First-principles data

- baddeleyite (ZrO2), Rh_Zr center, net spin 1 μB at charge -4 and 0 μB at charge -5, in a metastable form at charge -4: DD-r²SCAN (remark: one charge is never the lowest (negative U); it has rearranged away from the named sites; a lower electronic state was found; one vibration describes it poorly; such barriers missed their lab check, and real ones can be far lower) classical barrier to electron trapping by the defect in charge state -4, from configuration-coordinate curves 0.10 eV, electron capture barrier from Marcus theory (initial charge state -4) 0.03 eV
- InGaZnO4 (space group P2/m), Be migration by the interstitial mechanism, with its cations ordered, path: the lowest for long-range travel along one line, charge +2: HSE06 (remark: a rival form or path lies close; not checked against measurements) migration volume (positive if pressure raises the barrier) 2.7 Å³, rate of change of the diffusion barrier with equibiaxial tensile strain in the (001) plane -138 meV/%, slope of the hopping barrier versus tensile strain for uniaxial loading along [100] -47 meV/%
- GaAs (space group No. 216), Tl substituting for Ga at the (110) antiphase boundary, after sliding sideways from the ideal structure, charge 0, relative to its site in the bulk: r²SCAN (VASP) (remark: not checked against measurements; the reference site may not be converged) segregation energy at a site with 1 gallium and 3 arsenic neighbours, 0.9 Å from the fault centre -0.191 eV, site energy at 3.0 Å from the fault center with 4 As neighbors -0.080 eV, site energy at 5.0 Å from the fault center with 4 As neighbors 0.013 eV, site energy at 7.0 Å from the fault center with 4 As neighbors -0.046 eV
- AlN(0001) with three NH2 and one NH3 per four surface Al atoms, (1-ethyl-1,4-cyclohexadiene)(ethylbenzene)ruthenium adsorbed, 1.00 nm² cell: ωB97M-V//r²SCAN+rVV10 (remark: not checked against measurements; crowded by its periodic images; the polar slab has an unscreened field) adsorption energy of the intact molecule, negative when bound -1.04 eV
- gaseous TeBr4⁻, doublet, anion of: tellurium tetrabromide: ωB97X-D3(BJ) Te partial atomic charge (Hirshfeld) 0.33 e, Hirshfeld partial charge on each bromine atom -0.33 e, spin population (Hirshfeld) of the tellurium atom 0.53, per-atom Br Hirshfeld spin population 0.12
- the reaction AlBrCl2* → AlCl2* + Br* on Al-terminated γ-TiAl(110): r²SCAN+rVV10//rev-vdW-DF2 (remark: this method puts whole depositions too far uphill; the slab's lower magnetic state isn't used) reaction energy relative to isolated adsorbed species, without coadsorbate interactions 0.14 eV
- the reactant complex of the gas-phase ligand exchange NbBr5 + AlH(CH3)2 → NbHBr4 + Al(CH3)2Br, singlet: ωB97X-D3(BJ) entropy relative to the separated reactants at 298 K and 1 bar -162.4 J/(mol K), net charge of the first reactant fragment from Hirshfeld population analysis 0.28 e
- Si2H6 adsorbed on the Si-terminated C54 TiSi2(111) surface: rev-vdW-DF2 (remark: this method missed its lab check; some starts fell apart, so it may be short-lived) E_ads (negative if bound) -0.58 eV, E_f (vs. SiH4(g), H2(g)) -0.47 eV